GGA-PBEsol gives LaY3O6 (Cm) (+0.8% uniaxial strain along [001]) (remark: doubtful) a reciprocal of the direction-averaged inverse hole effective mass of 1.051 mₑ.